Relaxed structures from a DFT study of the As vacancy at the As core of the perfect 60° dislocation in GaAs (F-43m)

They can include metastable forms and reference structures, such as a clean host or a free molecule. Learned potentials proposed many of the starting structures, and made any amorphous part.

The defect in the dipole's cell (As287Ga288, charge -3), relaxed in r2SCAN:
575
Lattice="18.9511 -19.7375 -0.8986 22.6495 19.7375 0.508 0 0 16.0337" pbc="T T T"
As 24.825 -0.439 -0.219
As 23.016 -3.718 0.027
Ga 18.321 -2.89 0.024
Ga 25.318 -2.875 0.023
Ga 23.182 -6.183 0.149
As 16.081 -3.753 0.129
As 20.69 -16.886 0.213
Ga 23.101 -16.086 0.232
As 23.226 -13.597 0.239
Ga 25.583 -12.768 0.243
As 25.617 -10.271 0.226
Ga 20.942 -9.472 0.229
As 20.878 -7.008 0.176
As 27.957 -6.903 0.203
Ga 16.259 -6.19 0.244
As 30.336 -3.425 0.191
Ga 16.149 -16.039 0.269
As 16.291 -13.583 0.33
Ga 18.605 -12.758 0.271
As 18.635 -10.301 0.276
Ga 27.957 -9.42 0.256
Ga 30.299 -5.982 0.269
Ga 14.065 -9.454 0.402
As 13.993 -7.029 0.423
As 11.782 -10.273 0.516
Ga 11.592 -3.002 0.454
Ga 32.876 -2.733 0.495
As 11.04 -0.637 0.534
Ga 9.475 -6.413 0.591
As 7.155 -7.087 0.714
As 9.454 -4.06 0.702
As 40.433 -0.447 0.661
As 33.512 -0.315 0.737
Ga 35.927 0.45 0.693
As 36.478 2.873 0.837
Ga 5.076 -2.945 0.908
Ga 32.15 3.971 1.007
Ga 34.454 7.059 0.963
As 5.633 -0.578 1.129
Ga 1.222 0.417 1.05
As 29.913 3.108 1.141
As 32.142 6.359 1.059
As 8.974 2.581 1.188
As 11.355 6.061 1.24
Ga 27.563 7.058 1.237
Ga 29.813 10.259 1.154
Ga 11.312 3.512 1.257
Ga 13.669 6.956 1.319
As 13.671 9.475 1.268
As 27.519 9.471 1.254
Ga 16.009 10.285 1.344
Ga 22.961 10.259 1.349
Ga 25.301 13.544 1.339
Ga 25.443 3.732 1.412
As 18.407 6.144 1.402
As 25.313 6.173 1.352
Ga 20.707 6.969 1.399
As 20.66 9.429 1.373
As 23 12.708 1.378
As 16.064 12.772 1.351
Ga 18.421 13.561 1.394
As 25.427 15.978 1.421
As 14.441 -0.536 1.538
As 16.263 2.83 1.454
As 23.21 2.849 1.504
Ga 18.554 3.675 1.485
As 18.612 16.024 1.455
Ga 20.988 16.859 1.463
Ga 16.67 0.376 1.693
Ga 23.616 0.412 1.741
As 21.364 -0.451 1.765
As 28.278 -0.354 1.781
Ga 8.052 -0.566 1.92
As 19.515 -3.727 2.047
Ga 21.788 -2.893 2.001
As 26.603 -3.654 2.071
Ga 14.907 -2.913 2.118
Ga 28.947 -2.768 2.126
Ga 30.276 0.904 2.069
Ga 19.581 -16.05 2.225
Ga 22.076 -12.764 2.24
As 22.11 -10.291 2.233
Ga 24.437 -9.463 2.227
As 17.419 -7.02 2.243
As 24.393 -6.983 2.169
Ga 19.698 -6.182 2.173
Ga 26.716 -6.134 2.189
As 17.227 -16.891 2.26
As 19.737 -13.586 2.265
Ga 15.196 -12.724 2.349
As 29.123 -10.267 2.28
Ga 17.493 -9.465 2.284
As 31.478 -6.867 2.306
As 15.202 -10.288 2.383
Ga 12.842 -6.199 2.447
Ga 33.855 -6.112 2.453
As 12.703 -3.777 2.466
As 34.013 -3.628 2.507
Ga 10.639 -9.488 2.55
As 10.596 -7.09 2.607
Ga 8.331 -2.938 2.571
Ga 36.45 -2.858 2.57
Ga 6.042 -6.272 2.742
As 36.978 -0.43 2.687
Ga 39.371 0.414 2.678
As 6.109 -3.89 2.845
Ga 32.58 0.733 2.786
Ga 35.479 3.796 2.863
As 35.55 6.219 2.945
As 33.185 3.087 2.98
As 2.249 -0.443 3.06
Ga 4.661 0.338 3.143
As 5.307 2.79 3.103
Ga 7.803 3.639 3.062
As 7.788 6.138 3.146
Ga 31.006 7.12 3.088
As 30.97 9.518 3.144
Ga 28.768 3.901 3.165
As 28.727 6.307 3.226
Ga 10.151 6.955 3.195
As 12.714 2.789 3.273
As 14.904 6.156 3.345
As 24.098 9.427 3.347
Ga 12.497 10.342 3.251
Ga 26.379 10.269 3.275
As 26.393 12.686 3.321
As 26.603 2.911 3.424
Ga 15.01 3.667 3.407
As 21.876 6.144 3.412
Ga 17.219 6.977 3.393
Ga 24.153 6.986 3.361
As 17.185 9.455 3.358
Ga 19.508 10.264 3.378
As 19.562 12.728 3.397
Ga 21.889 13.555 3.394
Ga 24.404 16.87 3.446
Ga 13.29 0.324 3.466
As 19.763 2.846 3.521
Ga 22.032 3.689 3.493
As 22.069 16.009 3.461
Ga 20.15 0.396 3.727
Ga 27.043 0.497 3.733
As 17.895 -0.45 3.76
As 24.824 -0.436 3.79
As 23.013 -3.716 4.036
Ga 18.324 -2.886 4.031
Ga 25.316 -2.873 4.032
As 16.089 -3.753 4.132
As 20.695 -16.889 4.216
Ga 23.11 -16.078 4.183
As 23.226 -13.594 4.241
As 25.62 -10.28 4.242
Ga 20.944 -9.471 4.236
As 20.879 -7.008 4.183
As 27.958 -6.908 4.219
Ga 16.265 -6.188 4.248
Ga 23.182 -6.181 4.159
As 30.335 -3.426 4.203
Ga 8.877 0.415 4.241
Ga 16.15 -16.04 4.278
As 16.293 -13.583 4.337
Ga 18.606 -12.756 4.275
Ga 25.587 -12.78 4.253
As 18.636 -10.299 4.281
Ga 27.958 -9.429 4.278
Ga 30.298 -5.983 4.283
Ga 14.071 -9.457 4.401
As 14.001 -7.035 4.414
As 11.787 -10.272 4.523
Ga 11.582 -2.873 4.494
Ga 32.875 -2.733 4.506
As 11.272 -0.436 4.476
Ga 9.441 -6.185 4.587
As 9.36 -3.767 4.623
As 7.17 -7.034 4.729
As 40.425 -0.448 4.681
As 33.51 -0.315 4.748
Ga 35.926 0.449 4.704
Ga 5.114 -2.888 4.842
As 36.479 2.872 4.846
As 5.895 -0.592 4.996
Ga 32.15 3.972 5.016
Ga 34.454 7.059 4.972
Ga 1.21 0.414 5.069
As 8.992 2.824 5.074
As 32.142 6.359 5.068
As 29.913 3.108 5.152
Ga 11.387 3.636 5.194
As 11.346 6.133 5.214
Ga 27.571 7.078 5.249
Ga 29.832 10.3 5.174
Ga 13.681 6.964 5.325
As 13.673 9.479 5.279
As 27.535 9.496 5.264
Ga 25.312 13.552 5.341
Ga 25.446 3.74 5.423
As 18.407 6.149 5.414
As 25.321 6.184 5.362
Ga 20.707 6.973 5.412
As 20.662 9.433 5.384
Ga 16.011 10.286 5.356
Ga 22.964 10.263 5.359
As 23.008 12.712 5.388
As 16.064 12.772 5.363
Ga 18.421 13.559 5.407
As 25.465 15.986 5.418
As 16.266 2.831 5.459
As 23.212 2.854 5.515
Ga 18.554 3.682 5.502
As 18.612 16.022 5.471
Ga 20.987 16.857 5.481
As 14.521 -0.521 5.587
As 21.362 -0.449 5.778
As 28.277 -0.354 5.79
Ga 16.718 0.391 5.756
Ga 23.613 0.415 5.751
Ga 21.787 -2.89 6.011
As 19.516 -3.729 6.054
As 26.6 -3.654 6.081
Ga 14.921 -2.901 6.121
Ga 28.944 -2.768 6.136
Ga 30.275 0.905 6.084
Ga 19.584 -16.047 6.224
Ga 22.076 -12.767 6.245
As 22.11 -10.293 6.242
Ga 24.437 -9.467 6.238
As 17.42 -7.022 6.25
As 24.391 -6.986 6.179
Ga 19.698 -6.183 6.18
Ga 26.713 -6.135 6.201
As 17.23 -16.891 6.267
As 19.737 -13.583 6.272
As 29.122 -10.306 6.301
Ga 17.494 -9.466 6.291
As 31.473 -6.879 6.317
Ga 15.197 -12.723 6.355
As 15.204 -10.288 6.387
Ga 12.852 -6.219 6.432
As 12.722 -3.805 6.426
Ga 10.627 -9.448 6.525
Ga 33.85 -6.119 6.464
As 34.009 -3.634 6.517
As 10.575 -7.037 6.56
Ga 36.447 -2.861 6.582
Ga 12.44 0.252 6.616
Ga 8.409 -2.956 6.749
As 36.974 -0.432 6.699
Ga 39.365 0.414 6.693
Ga 6.072 -6.199 6.757
As 6.136 -3.784 6.835
Ga 32.58 0.733 6.797
As 9.018 -0.592 6.927
Ga 35.48 3.796 6.871
As 2.331 -0.451 7.035
Ga 4.787 0.316 6.962
As 33.187 3.087 6.988
As 35.552 6.22 6.951
As 5.282 2.785 7.077
Ga 7.735 3.554 7.09
Ga 31.008 7.123 7.095
As 12.578 2.725 7.174
Ga 28.767 3.905 7.173
As 7.793 6.076 7.151
As 28.728 6.311 7.235
Ga 10.155 6.896 7.232
As 30.972 9.522 7.154
Ga 12.489 10.324 7.265
Ga 26.396 10.301 7.284
As 26.423 12.729 7.331
As 26.603 2.913 7.433
Ga 14.941 3.558 7.404
As 14.862 6.08 7.351
As 21.883 6.151 7.421
Ga 17.184 6.937 7.404
Ga 24.16 7 7.37
As 17.17 9.426 7.367
As 24.113 9.446 7.354
Ga 19.497 10.249 7.389
As 19.562 12.717 7.407
Ga 21.893 13.551 7.403
Ga 24.436 16.869 7.438
As 19.765 2.844 7.531
Ga 22.033 3.694 7.504
As 22.091 16.007 7.469
Ga 27.041 0.497 7.741
As 17.918 -0.456 7.799
As 24.822 -0.435 7.8
Ga 20.163 0.396 7.753
As 23.012 -3.717 8.044
Ga 18.315 -2.896 8.035
Ga 25.313 -2.873 8.042
As 20.697 -16.89 8.217
Ga 23.102 -16.089 8.192
As 23.226 -13.605 8.244
As 25.62 -10.3 8.248
Ga 20.944 -9.474 8.245
As 20.877 -7.009 8.192
As 27.956 -6.919 8.228
Ga 23.18 -6.183 8.168
As 16.079 -3.758 8.151
As 30.332 -3.432 8.211
Ga 16.155 -16.039 8.285
As 16.294 -13.583 8.344
Ga 18.608 -12.757 8.284
Ga 25.59 -12.807 8.258
As 18.635 -10.299 8.29
Ga 27.957 -9.443 8.288
Ga 16.263 -6.186 8.252
Ga 30.295 -5.991 8.291
Ga 14.068 -9.458 8.404
As 13.999 -7.038 8.414
As 11.072 -0.593 8.38
As 11.775 -10.252 8.506
Ga 11.629 -2.96 8.456
Ga 32.871 -2.737 8.514
Ga 9.46 -6.305 8.618
As 7.161 -7.046 8.737
As 9.434 -3.921 8.702
As 40.455 -0.45 8.676
Ga 35.925 0.448 8.714
As 33.51 -0.318 8.756
Ga 5.178 -2.884 8.88
As 36.483 2.87 8.852
Ga 8.192 0.299 9.033
Ga 1.257 0.408 9.044
Ga 32.151 3.972 9.023
Ga 34.449 7.075 8.966
As 5.741 -0.478 9.069
As 32.142 6.36 9.074
As 8.843 2.726 9.154
As 29.914 3.109 9.157
Ga 11.35 3.391 9.231
As 11.324 5.975 9.247
Ga 29.819 10.29 9.18
Ga 13.646 6.901 9.33
Ga 27.568 7.074 9.256
As 13.655 9.435 9.286
As 27.527 9.49 9.272
Ga 25.445 3.739 9.431
As 18.393 6.125 9.419
As 25.318 6.182 9.37
Ga 20.696 6.963 9.417
As 20.662 9.428 9.391
Ga 15.995 10.261 9.362
Ga 22.967 10.268 9.366
As 23.021 12.723 9.396
As 16.058 12.754 9.37
Ga 18.417 13.551 9.413
Ga 25.329 13.575 9.353
As 25.499 16.02 9.433
As 14.396 -0.642 9.502
As 16.221 2.776 9.466
As 23.212 2.853 9.523
Ga 18.515 3.649 9.499
As 18.617 16.017 9.476
Ga 20.999 16.855 9.482
Ga 16.585 0.3 9.737
As 21.369 -0.451 9.796
As 28.277 -0.356 9.796
Ga 23.618 0.414 9.765
Ga 21.784 -2.894 10.02
As 19.512 -3.73 10.064
As 26.599 -3.657 10.087
Ga 28.943 -2.77 10.143
Ga 30.275 0.904 10.086
Ga 19.592 -16.052 10.237
As 22.109 -10.301 10.25
Ga 24.438 -9.478 10.244
As 24.391 -6.994 10.185
Ga 19.696 -6.183 10.189
Ga 26.712 -6.139 10.206
Ga 14.942 -2.902 10.177
As 17.235 -16.89 10.275
As 19.738 -13.588 10.281
Ga 22.08 -12.778 10.257
As 29.122 -10.33 10.305
Ga 17.492 -9.466 10.298
As 17.417 -7.022 10.257
As 31.472 -6.89 10.323
Ga 15.196 -12.723 10.361
As 15.201 -10.289 10.391
Ga 12.853 -6.239 10.44
As 12.739 -3.835 10.437
Ga 10.635 -9.493 10.543
Ga 33.847 -6.125 10.469
As 34.01 -3.637 10.522
As 10.593 -7.097 10.596
Ga 36.448 -2.862 10.584
As 36.986 -0.433 10.702
Ga 39.385 0.413 10.69
Ga 6.076 -6.209 10.769
Ga 8.461 -3.077 10.787
Ga 32.579 0.732 10.802
As 6.157 -3.785 10.875
Ga 35.48 3.799 10.871
As 35.55 6.222 10.945
As 33.188 3.085 10.993
As 2.298 -0.439 11.063
Ga 4.702 0.392 11.084
As 5.247 2.826 11.126
Ga 31.004 7.117 11.102
As 9.027 -0.711 11.158
Ga 7.697 3.577 11.175
Ga 28.767 3.9 11.18
As 7.782 6.083 11.182
As 28.726 6.305 11.242
Ga 10.157 6.864 11.238
As 30.968 9.514 11.159
As 12.662 2.65 11.289
Ga 12.486 10.309 11.27
Ga 26.394 10.3 11.293
As 26.424 12.731 11.343
Ga 13.169 0.146 11.422
As 26.603 2.909 11.439
Ga 14.961 3.601 11.416
As 14.872 6.102 11.362
As 21.878 6.147 11.426
Ga 17.193 6.946 11.408
Ga 24.157 6.998 11.376
As 17.174 9.43 11.374
As 24.111 9.445 11.363
Ga 19.5 10.252 11.394
As 19.565 12.72 11.413
Ga 21.896 13.555 11.41
As 19.753 2.84 11.531
Ga 22.024 3.689 11.506
As 22.094 16.011 11.477
Ga 24.441 16.871 11.455
Ga 27.046 0.495 11.749
As 17.885 -0.466 11.779
As 24.828 -0.437 11.809
Ga 20.138 0.392 11.753
Ga 25.315 -2.875 12.048
As 23.013 -3.72 12.051
Ga 18.324 -2.894 12.054
As 20.692 -16.886 12.242
As 20.875 -7.012 12.199
As 27.957 -6.92 12.23
Ga 23.179 -6.184 12.172
As 16.098 -3.782 12.168
As 30.333 -3.432 12.215
Ga 23.097 -16.077 12.26
Ga 16.152 -16.037 12.292
As 23.224 -13.597 12.27
Ga 18.605 -12.757 12.293
Ga 25.591 -12.801 12.292
As 18.631 -10.299 12.298
As 25.62 -10.295 12.26
Ga 20.941 -9.477 12.252
Ga 27.959 -9.445 12.29
Ga 16.266 -6.21 12.272
Ga 30.296 -5.991 12.294
As 16.29 -13.58 12.353
Ga 14.071 -9.47 12.415
As 14.001 -7.051 12.425
As 11.789 -10.29 12.516
Ga 11.624 -3.019 12.469
Ga 32.873 -2.735 12.518
As 11.128 -0.639 12.452
Ga 9.463 -6.352 12.641
As 7.156 -7.061 12.749
As 40.446 -0.448 12.69
Ga 35.928 0.453 12.714
As 9.441 -3.974 12.765
As 33.512 -0.316 12.76
Ga 5.18 -2.888 12.923
As 36.479 2.878 12.857
Ga 32.15 3.966 13.029
Ga 34.456 7.046 12.975
As 5.736 -0.478 13.107
Ga 1.239 0.415 13.082
As 32.143 6.352 13.079
Ga 8.194 0.271 13.248
As 8.859 2.711 13.195
As 29.914 3.102 13.164
Ga 29.817 10.276 13.186
Ga 11.37 3.41 13.27
As 11.325 5.985 13.267
Ga 13.649 6.907 13.345
Ga 27.565 7.067 13.263
As 13.657 9.438 13.295
As 27.524 9.483 13.28
Ga 25.443 3.735 13.435
As 18.4 6.137 13.427
As 25.315 6.178 13.376
Ga 20.703 6.969 13.425
As 20.664 9.432 13.398
Ga 15.997 10.263 13.369
Ga 22.968 10.27 13.374
As 23.021 12.724 13.404
As 16.057 12.756 13.376
Ga 18.416 13.552 13.419
Ga 25.329 13.574 13.366
As 25.5 16.019 13.447
As 16.24 2.817 13.477
As 23.209 2.85 13.526
Ga 18.538 3.665 13.51
As 18.612 16.017 13.481
Ga 20.991 16.856 13.487
As 14.396 -0.552 13.633
Ga 16.635 0.362 13.728
As 21.366 -0.454 13.791
As 28.28 -0.357 13.806
Ga 23.616 0.412 13.767
Ga 21.789 -2.896 14.029
As 19.517 -3.732 14.076
As 26.602 -3.655 14.093
Ga 14.911 -2.93 14.137
Ga 28.947 -2.77 14.15
Ga 30.278 0.9 14.097
Ga 24.433 -9.462 14.248
As 24.39 -6.983 14.19
Ga 19.698 -6.187 14.199
Ga 26.713 -6.135 14.209
As 17.226 -16.889 14.284
Ga 19.58 -16.046 14.254
As 19.733 -13.583 14.291
Ga 22.073 -12.768 14.274
As 22.107 -10.293 14.259
As 29.125 -10.308 14.31
Ga 17.492 -9.471 14.313
As 17.419 -7.028 14.276
As 31.474 -6.877 14.329
Ga 15.194 -12.721 14.376
As 15.198 -10.285 14.412
Ga 10.647 -9.534 14.546
Ga 12.862 -6.251 14.454
Ga 33.851 -6.118 14.475
As 12.725 -3.842 14.464
As 34.01 -3.632 14.529
As 10.616 -7.147 14.596
Ga 36.447 -2.858 14.591
As 36.977 -0.429 14.708
Ga 39.369 0.415 14.7
Ga 6.072 -6.212 14.779
Ga 8.462 -3.05 14.822
Ga 32.583 0.733 14.81
As 6.153 -3.797 14.908
Ga 35.48 3.798 14.885
As 33.187 3.087 15.003
As 35.548 6.221 14.967
As 2.305 -0.443 15.082
Ga 4.726 0.39 15.134
Ga 31.004 7.105 15.107
As 5.296 2.82 15.16
Ga 28.766 3.894 15.186
As 7.796 6.079 15.2
As 28.724 6.298 15.248
As 30.97 9.5 15.163
As 12.654 2.715 15.344
Ga 7.796 3.554 15.278
Ga 10.158 6.893 15.253
Ga 12.49 10.326 15.276
Ga 26.392 10.293 15.301
As 8.858 -0.698 15.447
As 26.6 2.906 15.446
Ga 14.973 3.614 15.438
As 14.88 6.114 15.376
As 21.882 6.148 15.434
Ga 17.2 6.954 15.417
Ga 24.159 6.996 15.384
As 17.176 9.437 15.383
As 24.11 9.442 15.371
Ga 19.502 10.255 15.402
As 19.561 12.722 15.42
As 26.42 12.722 15.353
Ga 21.89 13.553 15.416
Ga 13.038 0.225 15.504
As 19.766 2.845 15.541
Ga 22.035 3.691 15.514
As 22.081 16.01 15.48
Ga 24.422 16.872 15.461
As 17.899 -0.456 15.772
Ga 20.154 0.397 15.751
Ga 27.043 0.493 15.756
